Task: estimate the DFT (PBEsol) result for CoNi₃ (110) (space group P4/mmm) (slab thickness = 3.5 Å).
Answer: magnetic moment per atom 0.99 μ_B/atom